Calculated properties

We ran r2SCAN and r2SCAN+rVV10 on 3R-MoSe₂ (remark: signs depend on the cell's orientation) and found that its lattice contribution to the linear electro-optic coefficient r33 is 0.08 pm/V, its lattice contribution to the linear electro-optic coefficient r51 is 0.01 pm/V, its lattice contribution to the linear electro-optic coefficient r22 is 0.11 pm/V and its lattice contribution to the linear electro-optic coefficient r13 is 0.01 pm/V. When orthorhombic CaSn₄Te₅ in Immm is calculated with r2SCAN+rVV10, the mean on-site interatomic force constant (IFC) for Ca is 60 N/m, the mean on-site interatomic force constant (IFC) for Sn is 41 N/m and the mean on-site interatomic force constant (IFC) for Te is 58 N/m. When orthorhombic Ba₂MgP₂ in Cmc2₁ is calculated with r2SCAN+rVV10, the shortest Mg–P bond length is 2.63 Å and the shortest Ba–P bond length is 3.12 Å. We ran r2SCAN+U on ureyite (NaCrSi₂O₆) and found that its mean on-site interatomic force constant (IFC) for Na is 64 N/m, its mean on-site interatomic force constant (IFC) for Cr is 375 N/m, its mean on-site interatomic force constant (IFC) for Si is 732 N/m and its mean on-site interatomic force constant (IFC) for O is 342 N/m. We ran r2SCAN+rVV10 on triclinic PdTi₂S₆ in P1̄ (T/K = 600) and found that its lattice thermal conductivity κL is 3.7 W/m-K, its phonon thermal conductivity of the isotopically pure crystal is 3.8 W/m-K, its lattice thermal conductivity at a grain size of 100 nm is 3.0 W/m-K, its lattice thermal diffusivity αL is 1.8 mm²/s, its isochoric heat capacity Cv is 2.07 MJ/(m³ K) and its heat-capacity-weighted anharmonic phonon linewidth as a percentage of frequency is 3.6. We ran r2SCAN+rVV10 on MnGeS3 in P21/c and found that its √⟨u²⟩ per Cartesian component for Mn at 0 K is 0.053 Å, its √⟨u²⟩ per Cartesian component for Ge at 0 K is 0.044 Å and its √⟨u²⟩ per Cartesian component for S at 0 K is 0.057 Å. When orthorhombic Ba₂MgS₃ in Pnma is calculated with r2SCAN and r2SCAN+rVV10, the εs is 11. When CsSnS3 in P-1 is calculated with r2SCAN+rVV10, the r.m.s. amplitude of vibration of cesium parallel to the a axis at 298 K is 0.156 Å, the rms vibrational amplitude of Cs in the b direction at 298 K is 0.193 Å, the root mean square atomic displacement (Cs, ∥ c, 298 K) is 0.200 Å, the r.m.s. amplitude of vibration of tin parallel to the a axis at 298 K is 0.103 Å, the rms vibrational amplitude of Sn in the b direction at 298 K is 0.175 Å and the root mean square atomic displacement (Sn, ∥ c, 298 K) is 0.123 Å. When orthorhombic BaYAgSe₂S in Cmcm is calculated with r2SCAN + spin-orbit coupling, the electrical conductivity per relaxation time σ/τ of the undoped material at 900 K is 0.00017 ×10¹⁸ per Ω m s. When WMo2Te2Se4 in P3m1 is calculated with r2SCAN+rVV10 and r2SCAN, the frequency of the most intense IR-active phonon is 242 cm⁻¹, the IR intensity of the most intense mode is 306 km/mol, the combined IR intensity of all vibrational modes is 415 km/mol and the highest polar longitudinal optical phonon frequency is 347 cm⁻¹. When p-type transport in defect chalcopyrite HgGa₂Te₄ in I4̄ is calculated with r2SCAN + spin-orbit coupling (remark: The undoped crystal's own electrons and holes change the coefficient by 10 μV/K or more up to 10¹⁸ per cm³ at 900 K, and the second set's often at heavier doping and lower temperature too. Those values hang on the gap, and on giving electrons and holes the same relaxation time. r2SCAN usually makes a gap too narrow. HSE06 gives these bands a gap of 1.25 eV), the maximum PF/τ at 300 K is 5.5 ×10¹⁰ W/(m K² s), the maximum PF/τ at 600 K is 19 ×10¹⁰ W/(m K² s) and the maximum PF/τ at 900 K is 35 ×10¹⁰ W/(m K² s). We ran r2SCAN on hexagonal LiCdBO₃ (T/K = 300) and found that its median phonon MFP for thermal transport is 40 nm, its median group velocity of heat-carrying phonons is 2.9 km s⁻¹ and its median τph (heat carriers) is 14 ps.